1. chlorine-terminated silicon (100) in the 2×1 reconstruction (one Cl at each end of every dimer), one impact of a neutral 25 eV Cl atom, normal-incidence trajectory, lateral offset 1.91 Å from Si (1.2 Å below top) and 0.14 Å from Si (2.5 Å below top), T = 0 K, evaluated when the force on the projectile is greatest: r2SCAN molecular dynamics (remark: one trajectory, not a mean) F_net on the projectile 43.6 eV/Å, d(projectile–nearest Si) 1.49 Å, projectile's kinetic energy 6.16 eV